BaRhBiO6 (P-31m) by DFT-r2SCAN -> volume 16.0 Å³ per atom
LaGeNO₂ (#51) by MACE-MPA-0 (machine-learned potential) -> volume 12.0 Å³ per atom
CoPt₂Ni₉ (#123) by EAM (force field) -> volume 11.3 Å³ per atom
CdScPS (#160) by DFT-PBEsol -> volume 25.0 Å³ per atom